Simulation summary

With DFT-LDA, we obtain for ZrTi3O8 (Cmmm) (+3% shear strain between [100] and [010]) a calculated band gap Eg of 1.96 eV.
Calculations on SrSnSe2 (P4/mmm) with GGA-PBE yield a crystal density of 5.095 g cm⁻³ and an average nearest-neighbor distance of 3.096 Å.